Simulation summary

## monoclinic (P21/c) HfO2 with Se on 1.56% of the anion sites, stress-free, Hf32O63Se cell
LDA results
remark: not checked against measurements
smallest pseudocubic lattice constant: 5.060 angstrom
pseudocubic lattice parameter bpc, with apc ≤ bpc ≤ cpc: 5.180 angstrom
longest pseudocubic lattice constant: 5.190 angstrom

## reaction Al(CH3CH(CH2)CH3)2(Me-amd)* → Al(CH3CH(CH2)CH3)2* + Me-amd* on Al/Cu-terminated θ-CuAl2(101), Me-amd: N,N'-dimethylacetamidinate
harmonic transition-state theory on RPBE//rev-vdW-DF2 results
remark: the reactant is unbound in this method, so this means little
log10 kf(200 °C) in s⁻¹: 10.9
log10 kf(300 °C) in s⁻¹: 11.4
log10 kf(400 °C) in s⁻¹: 11.8

## amorphous In-Ga oxide (In:Ga = 3:1), O atom (bonded to 2 In and 1 Ga; 2.74 Å from the defect) at an O vacancy (charge +2; the missing O was bonded to 2 In and 1 Ga; nearest metals In at 2.3 Å, Ga at 2.3 Å, In at 2.4 Å, Ga at 3.2 Å and In at 3.4 Å)
HSE06 on r²SCAN geometries results
remark: such values missed their lab check; a learned potential made the glass; includes a lasting rearrangement of the glass
¹⁷O C_Q: 6.11 MHz

## the gas-phase ligand exchange TaH3Cp2 + Zn(C2H5)2 → TaH2(C2H5)Cp2 + ZnH(C2H5)
r²SCAN-D4//ωB97X-D3(BJ) results
remark: not checked against measurements
reaction enthalpy ΔHr (298 K): 43.5 kJ mol⁻¹

## GeH(GeH3)2-GeH3 + H2O + H3O⁺ in water, Ge-Ge bond cleavage by acid hydrolysis (cluster model of germanium), dissociative route in 1 M etchant with 3 extra explicit solvent waters
PBE0-D3(BJ)/SMD//B3LYP-D4 results
remark: this method missed its lab check; no saddle was found, so a constrained structure stands in for it
Gibbs free energy of TS2 (Ge–O bond formation) relative to the separated reactants at 25 °C: 149.6 kJ mol⁻¹

## one H sitting in an O vacancy of amorphous Ga-Sn oxide having Ga:Sn = 1:1, per-site values, averaged
HISS results
remark: a learned potential made the glass; not checked against measurements
min. single-hop energy barrier for hydroxyl formation from H bound to metal, charge state +1: 1.33 eV

## amorphous HfSiO4, reaction Hf-O + H2S → Hf-SH + H-O of one molecule with one Hf-O bond, at one 2 Å bond picked for a low transition state, with the attacked Hf bonded to 6 O, and the leaving O to 1 Si and 1 Hf at an angle of 164° to the bond
r²SCAN+rVV10 results
remark: a learned potential made the glass; other bonds change too; the attacked bond doesn't fully break
ZPE(products) − ZPE(free reactant molecule) − ZPE(empty glass): 0.17 eV

## bare (101) surface of anatase TiO2, C atom (bonded to 2 H and 2 C; one of 2 alike) of intact adsorbed BuSH, adsorbed at an areal density of 0.86/nm²
HSE06 ΔSCF on r²SCAN+rVV10 geometries results
remark: not checked against measurements
core-level C 1s binding-energy shift (relative to C bonded to 2 H and 2 C in gaseous BuSH, the lower in binding energy of 2 such): -0.41 eV

## Si3Ge:Pb (P-4m2, [Pb] = 7.5×10²⁰ cm⁻³, 2.08% of Si sites), ordered (non-random) alloy, ordered array of neutral dopants, site adjacent to 2 Si and 2 Ge atoms, undoped-host r2SCAN cell, site point group C2v, SOC off
LAK on r²SCAN geometries results
remark: not checked against measurements; another form is close in energy, and other methods may prefer it
dopant scattering strength for electrons 0.21 eV from the band edge at scattering vector 0.57 Å⁻¹, as rms matrix element times cell volume: 45 eV Å³

## hexagonal lanthanum(III) oxide (space group P-3m1, #164), (Ge_La–Ge_La) defect complex, charge +1, spin 1/2, about C1 symmetry, nucleus: La with 7 O at 2.34 to 2.76 Å, 3.44 Å from the atom with the most spin, mean of 2 alike
HSE06 results
remark: this charge is never the stable one; the isotropic part lacks core polarization
lanthanum-139 principal hyperfine constant closest to zero: 14.0 MHz
lanthanum-139 principal hyperfine constant A2 (second largest in magnitude): 15.6 MHz
eigenvalue of the ¹³⁹La hyperfine interaction tensor with the largest absolute value: 20.6 MHz

## gas-phase ligand exchange NiH(tmeda)Cl + SiH4 → NiH2(tmeda) + SiH3Cl, tmeda: tetramethylethylenediamine
collision-limit rate theory on ωB97M-V//ωB97X-D3(BJ) results
remark: not checked against measurements; no saddle was found, and the real rate may be far lower; a ground state's spin is unsure; needs a change of spin, so may be far slower; a second search found a slower path, over a saddle
upper limit of log10 of the reaction rate constant in cm³ per molecule per second (S = 1 pathway, 100 °C, P → ∞): -18.3
upper limit of log10 of the reaction rate constant in cm³ per molecule per second (S = 1 pathway, 200 °C, P → ∞): -16.4
upper limit of log10 of the reaction rate constant in cm³ per molecule per second (S = 1 pathway, 300 °C, P → ∞): -15.2
upper limit of log10 of the reaction rate constant in cm³ per molecule per second (S = 1 pathway, 400 °C, P → ∞): -14.3

## α-cristobalite SiO2(101) with 4.9 single silanols per nm², band of the Si-O stretch of O bonded to La and Si (the lower in wavenumber of 2 such; one mode per cell) at the reacting site after the step La-O-H* + Hf(NMe2)4 → La-O-Hf(NMe2)3* + HNMe2 (earlier: LaCp3 binds at O-H and loses Cp as CpH, then H2O replaces the grafted group's Cp with OH, releasing CpH (twice)), 1.6 nm² cell
rev-vdW-DF2 results
remark: such values missed their lab check in r2SCAN+rVV10; other bonds also changed, which the equation doesn't show; the product may have lower forms
harmonic normal-mode frequency: 962 1/cm

## gold (space group Fm-3m, #225), interstitial chlorine (Cl_i) diffusion
r²SCAN + harmonic transition-state theory results
remark: not checked against measurements; the small cell strains the interstitial, raising its energy; the small cell strains the saddle, raising its energy; the barrier differs much at the rougher settings that chose the path; most of the impurity would be trapped at vacancies, so a measured diffusivity would be lower
log10 of the diffusion coefficient in m²/s at 100 °C: -10.7
log10 of the diffusion coefficient in m²/s at 400 °C: -8.6
log10 of the diffusion coefficient in m²/s at 800 °C: -7.6
diffusion activation energy Q (from the slope of the Arrhenius plot at 400 °C): 0.35 eV
log₁₀[D₀/(m² s⁻¹)] at 400 °C: -6.0

## the reaction SiH2I2* → SiH2I* + I* on Si-terminated CoSi2(111) precovered with 1.3 iPr-amd per nm², 1.49 nm² cell, iPr-amd: N,N'-diisopropylacetamidinate
harmonic transition-state theory on r²SCAN+rVV10//rev-vdW-DF2 results
remark: the same calculation in rev-vdW-DF2 missed its lab check on clean surfaces' barriers
log10 kf(200 °C) in s⁻¹: 9.8
log10 kf(300 °C) in s⁻¹: 10.2
log10 kf(400 °C) in s⁻¹: 10.5
log10 kb (s⁻¹ per site, unit coverages) at 300 °C: -4.9
log10 of the reactive uptake coefficient at 300 °C, excluding site blocking by the layer: -2.2

## reaction Ru(chd)(CO)3* → Ru(chd)(CO)2* + CO* on Ru(0001) precovered with 3.8 CO per nm², 1.59 nm² cell, chd: 1,3-cyclohexadiene
optB88-vdW//rev-vdW-DF2 results
remark: the same calculation in rev-vdW-DF2 missed its lab check on clean surfaces' barriers
Ea from the adsorbed reactant: 0.08 eV
energy of the activated complex relative to the reactant in the gas phase: -3.46 eV
ETS(covered) − ETS(clean), both relative to the gas phase: -0.12 eV

## gaseous Mo(CH3S)Cl3
PBE0-D3(BJ)//ωB97X-D3(BJ) results
remark: the singlet is spin-contaminated, so the true gap may be twice this
singlet–triplet gap (ES − ET): 25.5 kJ mol⁻¹

## amorphous In-Ga-O with In:Ga = 1:5, O atom (bonded to 1 In and 2 Ga; 3.75 Å from the defect) at an O vacancy (charge 0; the missing O was bonded to 1 In and 2 Ga; nearest metals Ga at 1.3 Å, Ga at 1.8 Å, In at 2.4 Å, Ga at 3.3 Å and Ga at 3.6 Å)
HSE06 on r²SCAN geometries results
remark: such values missed their lab check; a learned potential made the glass
¹⁷O C_Q: 4.58 MHz

## reaction CH3OH* → CH3* + OH* on Ir(111) precovered with 1.9 hfac per nm², 1.61 nm² cell, hfac: hexafluoroacetylacetonate
harmonic transition-state theory on r²SCAN+rVV10//rev-vdW-DF2 results
remark: the same calculation in rev-vdW-DF2 missed its lab check on clean surfaces' barriers; the layer rearranges into a higher form than its reference, and a lower one may exist
log10 kb (s⁻¹ per site, unit coverages) at 300 °C: -5.1

## CF on Si(100)-(2×1) bearing an OH–H pair on every dimer in the same-side (non-alternating) arrangement along the row, coverage 0.85 × 10¹⁴ cm⁻², molecular state
r²SCAN+rVV10 results
remark: the surface is metastable, as it has a lower form; at best metastable, as a reacted form is lower in r2SCAN+rVV10
shortest bond length between an C atom of the adsorbate and an Si atom of the surface: 1.99 angstrom
shortest H···F hydrogen-bond distance (surface O-H donor): 2.16 angstrom
largest change in C-F bond length on adsorption: 0.075 angstrom

## Ti(NMe2)4 adsorbed on fluorinated rutile SnO2(110), with 4.7 terminal F and 4.7 bridging F per nm², coverage 0.78 × 10¹⁴ cm⁻², molecular state
r²SCAN+rVV10 results
remark: not checked against measurements; the gap nearly closes, so it's sensitive to the cell and method; depends on the slab's thickness; at best metastable, as a reacted form is lower in r2SCAN+rVV10
binding energy to the surface (negative if bound): -2.14 eV

## gaseous CBrI2, name: bromodiiodomethyl radical
G0W0@ωB97X-D3(BJ)//ωB97X-D3(BJ) results
remark: not checked against measurements
ionization energy of occupied level 1, counted from the highest, degenerate levels grouped: 8.0 eV
ionization energy of occupied level 2, counted from the highest, degenerate levels grouped: 9.7 eV
ionization energy of occupied level 3, counted from the highest, degenerate levels grouped: 10.0 eV
ionization energy of occupied level 4, counted from the highest, degenerate levels grouped: 10.4 eV
ionization energy of occupied level 5, counted from the highest, degenerate levels grouped: 10.5 eV
ionization energy of occupied level 6, counted from the highest, degenerate levels grouped: 11.0 eV

## transition state for the gas-phase protolysis reaction W(NH2)F5 + NH3 → W(NH2)2F4 + HF, singlet-state reaction
ωB97X-V results
absolute value of the imaginary frequency: 159 1/cm
q_Hirshfeld (first reactant fragment): -0.09 e

## amorphous In-Ga-Zn-O (In:Ga:Zn = 2:3:1), O atom (neighbours Ga at 1.82 Å (which has 4 O), Ga at 1.88 Å (4 O), In at 2.23 Å (6 O); 1.76 Å from the defect) at an O vacancy (charge +2; the missing O was bonded to 1 In and 2 Ga; nearest metals Ga at 1.9 Å, Ga at 2.3 Å, In at 2.5 Å, In at 3.0 Å and Ga at 3.2 Å), broadened by 1 eV, energy scale aligned to the experimental peak of ZnO
LAK with a full core hole on r²SCAN geometries results
remark: not checked against measurements; a learned potential made the glass
X-ray absorption cross-section σ at O K-edge peak 1 of 4: 1.31 Mb
O K-edge absorption cross section at the 2nd of 4 peaks: 0.65 Mb
oxygen K-edge X-ray absorption cross section at peak 3 of 4: 0.59 Mb
O K-edge absorption cross section at the 4th of 4 peaks: 0.36 Mb

## intermetallic Ni2Al3 (space group P-3m1, #164), osmium diffusion by exchange with a vacancy, substitutional on the Al site, paired with V_Al
r²SCAN results
remark: in the lowest pair an atom of Ni has filled the Al vacancy and left its own site empty
Bader charge of Os in the lowest-energy configuration: -1.29 e
μ(Os) in the lowest-energy state: 0 μB
relaxation volume in the lowest-energy state: -8.0 Å^3
d_min(Os-Ni) in the lowest-energy configuration: 2.43 angstrom
d_min(Os-Al) in the lowest-energy configuration: 2.73 angstrom

## Mo (space group Im-3m), Cl-S pair (Cl on Mo's site and S on Mo's site), 108-site supercell, 3.09 Å apart, on lattice sites 3.15 Å apart, sharing no host neighbours
r²SCAN results
remark: this method missed its lab check on indium's pairs in Cu and Ag
binding energy (positive for attraction): 0.694 eV

## thermal ALD cycle [RhCl(CO)2]2/purge/H2O/purge for Rh growth on Rh(100), doses: 10 Pa for 2 s then 100 Pa for 10 s, with 5 s purges
a mean-field microkinetic model on optB88-vdW//rev-vdW-DF2 (worse than guessing on published processes) results
remark: this model missed its lab check; the model has no sink for the precursor's carbon, so any that stays limits growth; saturation is unsure, as dense layers rebuild the surface
minimum temperature of the ALD window, scanned from 50 to 400 °C: 175 °C

## phosphosilicate glass with one P to eight Si (modelled as Si32P4O74), reaction P-O + CH3OH → P-OCH3 + H-O of one molecule with one P-O bond, at one 1.58 Å bond picked for a low transition state, with the attacked P bonded to 4 O, and the leaving O to 1 P and 1 Si at an angle of 137° to the bond
PBE0-D3(BJ) on r²SCAN+rVV10 geometries results
remark: not checked against measurements; the glass is a bond-switching model
reactant complex energy with respect to the isolated molecule and the empty glass: -0.55 eV

## otherwise H-terminated Si0.25Ge0.75(001)-(2×1), band of the symmetric Si-B stretch of BH2 bonded to two Si (one mode per cell) at the reacting site after the step B2H6(g) → BH3* + BH3(g) (at the two atoms of one dimer (bare Si and bare Si)), lateral cell size 2.5 nm²
r²SCAN+rVV10 results
remark: the product may have lower forms
average length of the bonds undergoing the stretching vibration: 2.059 angstrom
longitudinal interatomic force constant (Cartesian IFC) of the bond: 7.6 eV/Å²

## gaseous Ta(NtBu)(NH2), name: amido(tert-butylimido)tantalum
G0W0@ωB97X-D3(BJ)//ωB97X-D3(BJ) results
remark: not checked against measurements
ionization energy of occupied level 13, counted from the highest, degenerate levels grouped: 22.2 eV
ionization energy of occupied level 14, counted from the highest, degenerate levels grouped: 22.6 eV
ionization energy of occupied level 15, counted from the highest, degenerate levels grouped: 26.2 eV
ionization energy of occupied level 16, counted from the highest, degenerate levels grouped: 26.5 eV

## magnesium aluminum oxide spinel (space group Fd-3m, #227), Ca_Mg defect
DD-RSH-CAM results
ZPL of the conduction-band-to-defect transition (initial charge state +1): 7.74 eV
reorganisation energy λ for electron capture by a centre of charge +1: 1.49 eV
mean phonon energy ħω for electron capture at q = +1: 84 meV
lower bound to the Huang-Rhys S factor for electron capture at a centre in charge state +1: 17.8
classical energy barrier to non-radiative electron capture by the defect in charge state +1: 6.52 eV
peak photon energy emitted if electron capture by the +1 charge state is radiative: 6.24 eV

## dimolybdenum carbide (space group Pbcn, #60), Cd_Mo defect, chemical-potential range limited by precipitation of the pure elements or by vacancies forming spontaneously, without other compounds as competing phases
optB86b-vdW on r²SCAN geometries results
remark: not checked against measurements
defect formation energy of dissolved Cd, Mo-rich chemical potentials, bulk Cd reference: 2.83 eV
defect formation energy of dissolved Cd, C-rich chemical potentials, bulk Cd reference: 2.55 eV

## initially clean amorphous InGaZnO4 with 6.0 O atoms per nm² each replaced by 2 Cl, lateral cell area of 1.16 nm²
RPBE//r²SCAN+rVV10 results
remark: a rebuilt layer, which a real surface needn't reach; one patch of a glass that a learned potential made
vacuum level offset between the modified and unmodified surfaces (modified minus unmodified), referenced to the bulk-like region of the slab: 1.43 eV